| Crystal | Space group | Case | Theory | Remark | Result |
|---|---|---|---|---|---|
| orthorhombic MgSeO4 (magnesium selenate) | #62 | V_O center, Wyckoff position 4c at (0.12, 0.25, 0.79) | r2SCAN with HSE06 band edges | further charges may be stable | unpaired electron count at charge +2 0.00; unpaired electron count at charge +1 1; unpaired electron count at charge 0 0.00 |
| R-Nb2O5 | C2/m | N on O's site, site 4i at 0.15 0 0.51 | r2SCAN with HSE06 band edges | - | unpaired electron count at charge +1 0.00 |
| Ba4Zr3TiO12 | I4mm | Zr vacancy, site 2a at 0 0 0.25 | r2SCAN with HSE06 band edges | By its imaginary polar vibration the perfect crystal would distort at 0 K, and these numbers are for the undistorted form | unpaired electron count at charge +4 2 |
| triclinic Mg2V2O7 (magnesium pyrovanadate) | #2 | Vac_Mg center, 2i Wyckoff site with reduced coordinates (0.01, 0.29, 0.08) | r2SCAN with HSE06 band edges | - | unpaired electron count at charge 0 0.00 |
| orthorhombic Ca2BiVO6 | #36 | N_O center, on the 4a site, fractional coordinates 0, 0.05, 0.32 | r2SCAN with HSE06 band edges | - | unpaired electron count at charge 0 1 |
| monoclinic MgAu2F8 | #14 | S_F center, Wyckoff position 4e at (0.43, 0.7, 0.28) | r2SCAN with HSE06 band edges | - | unpaired electron count at charge +2 1 |
| brannerite-type zinc metavanadate | - | Si_V center | r2SCAN with HSE06 band edges | - | unpaired electron count at charge +1 0.00 |
| orthorhombic MoO3 (molybdenum(VI) oxide) | #33 | vanadium substitutional on molybdenum | r2SCAN with HSE06 band edges | - | unpaired electron count at charge +3 2 |
| monoclinic BaGa2Si2O8 | #15 | Sn_Ga center, 8f (0.08, 0.12, 0.53) | r2SCAN with HSE06 band edges | - | unpaired electron count at charge +1 0.00; unpaired electron count at charge 0 1; unpaired electron count at charge -1 0.00 |
| orthorhombic Ba2Sn | #62 | Sn_i center | r2SCAN with HSE06 band edges | further charges may be stable | unpaired electron count at charge 0 2 |
| rock-salt aluminum nitride | - | Al_i center | r2SCAN with HSE06 band edges | further charges may be stable | unpaired electron count at charge -2 1 |
| cubic Y2ZnSe4 | #227 | V_Y center | r2SCAN+rVV10 with HSE06 band edges | - | unpaired electron count at charge +3 0.00; unpaired electron count at charge +1 0.00; unpaired electron count at charge -3 0.00 |